Relaxed structures from a DFT study of Sn on Si's site next to interstitial Cu in SiO2 (P3221)

They can include metastable forms, forms that only their symmetry keeps from distorting, and reference structures, such as a clean host or a free molecule. Many lattices were held, and may come from another functional. Learned potentials proposed many of the starting structures, and made any amorphous part.

A supercell with the defect (1 Cu, 96 O, 47 Si and 1 Sn atoms, charge +2, net moment 1 μB), relaxed in HSE06:
145
Lattice="-12.2981 4.2602 0 -2.4596 -12.7805 0 7.3788 4.2602 10.8321" pbc="T T T"
Si -3.635 -6.288 0.008
Si -8.545 -6.234 0.021
Si -10.956 -2.029 0.029
Si -8.436 2.196 0.076
Si -6.181 -10.287 0.171
O -4.611 -10.289 0.532
O -4.575 -1.717 0.536
O -11.999 -6.059 0.641
O -2.166 -6.031 0.616
O -11.881 2.42 0.597
O -7.087 -6.019 0.663
O -9.493 -1.832 0.665
O -7.002 2.453 0.739
O -2.189 -11.044 1.103
O -2.143 -2.348 1.078
O -9.541 -6.782 1.171
O -4.63 -6.775 1.182
O -11.99 -2.473 1.18
O -7.013 -2.52 1.195
O -9.458 1.655 1.193
O -4.539 2.091 1.491
Si -3.638 -10.761 1.748
Si -3.609 -2.201 1.747
Si -10.988 -6.523 1.823
Si -6.081 -6.499 1.826
Si -1.166 -6.519 1.785
Si -8.473 -2.26 1.838
Si -10.923 1.908 1.806
Si -6.065 2.128 2.012
O -1.665 -7.916 2.41
O -4.122 -3.589 2.37
O -11.518 0.549 2.418
O -1.716 0.64 2.372
O -11.53 -7.88 2.492
O -6.631 -7.842 2.525
O -8.987 -3.599 2.573
O -6.476 0.712 2.645
O -3.583 -9.627 2.886
O -1.153 -5.395 2.945
O 1.416 -1.219 2.937
O -8.392 -1.077 2.928
O -3.565 -1.105 2.921
O -10.889 -5.376 2.953
O -5.969 -5.361 2.968
O -6.152 3.297 3.124
Si -2.612 -8.53 3.56
Si -0.21 -4.255 3.573
Si -10.006 -4.227 3.648
Si -5.009 -4.22 3.564
Si -2.616 0.029 3.568
Si -10.026 4.226 3.604
Si -7.528 -8.444 3.717
Si -7.508 0.03 3.681
O -3.502 -7.369 4.236
O -1.117 -3.067 4.163
O 1.214 1.041 4.174
O -3.546 1.161 4.22
O -10.995 -3.107 4.26
O -5.945 -3.111 4.27
O -8.485 1.142 4.309
O -8.324 -7.264 4.474
O -1.707 -9.204 4.708
O -4.032 -4.834 4.696
O -1.675 -0.589 4.722
O 0.665 -4.863 4.783
O -9.109 3.648 4.8
O -4.114 3.651 4.815
O -9.138 -4.819 4.893
O -6.655 -0.651 4.879
Si 1.222 2.169 5.325
Si -3.559 -6.22 5.353
Si 1.228 -6.227 5.393
Si -6.072 -2.028 5.449
Si -1.158 -1.976 5.354
Si -3.617 2.241 5.411
Si -8.572 2.277 5.455
Si -8.616 -6.165 5.579
O 2.739 2.302 5.864
O 0.294 -1.778 6.017
O -9.577 -1.671 5.956
O -2.157 -6.011 6.107
O -7.114 2.54 6.092
O -2.173 2.47 6.072
O -4.669 -1.8 6.178
O -4.672 -6.677 6.456
O -7.247 -5.789 6.453
O -2.161 -2.487 6.512
O -4.648 1.706 6.527
O 0.329 -6.724 6.648
O -7.134 -2.589 6.582
O 2.733 -2.5 6.618
O 0.288 1.744 6.566
O -7.157 6.093 6.731
Si -8.598 -2.132 7.113
Si 3.577 1.828 7.146
Si 1.252 -2.29 7.212
Si -6.081 1.981 7.196
Si -1.159 1.994 7.228
Si -6.023 -6.557 7.25
Si -1.15 -6.489 7.276
Si -3.56 -2.259 7.251
O 3.179 -7.834 7.767
O 0.73 -3.685 7.832
O 3.137 0.417 7.762
O -6.627 0.611 7.838
O -1.629 -7.899 7.883
O -4.007 -3.676 7.923
O -1.658 0.627 7.911
O -4.063 4.858 7.881
Cu -7.567 -4.511 8.245
O 3.791 -5.375 8.335
O 3.317 2.901 8.337
O -1.088 3.155 8.349
O -3.487 -1.17 8.427
O 1.254 -1.224 8.426
O -5.93 3.073 8.375
O -5.898 -5.407 8.471
O -1.105 -5.392 8.459
Si -0.197 -4.194 9.049
Si 2.237 -0.097 9.014
Si -7.54 0.001 9.009
Si -4.998 4.183 9.036
Si -0.126 4.25 9.019
Sn 1.89 -8.536 9.13
Si -4.863 -4.258 9.132
Si -2.59 0.008 9.069
O -1.147 -3.03 9.626
O -5.97 -3.2 9.665
O 3.818 -3.17 9.704
O -3.566 1.128 9.686
O 1.361 1.086 9.666
O -5.951 5.321 9.667
O -1.021 5.428 9.669
O 0.872 -7.177 9.894
O 6.027 3.582 9.934
O -6.582 -0.69 10.104
O 3.215 -0.67 10.161
O -4.044 3.628 10.197
O 0.77 3.596 10.183
O -4.028 -4.902 10.311
O 0.731 -4.666 10.298
O -1.683 -0.566 10.272
Si -6.065 -2.021 10.823
Si 1.308 2.218 10.808
Si 6.346 2.197 10.801
